| crystal | space group | case | functional | lowest optical-branch frequency at the BZ center (negative for an imaginary mode) [cm-1] | mean clamped-ion dielectric constant | long-wavelength refractive index n$_∞$ averaged over polarisation directions |
|---|---|---|---|---|---|---|
| monoclinic BeZn$_4$Se$_2$Te$_3$ | Cm, monoclinic | at 3 GPa | GGA-PBEsol | 43.28 | 8.174 | 2.859 |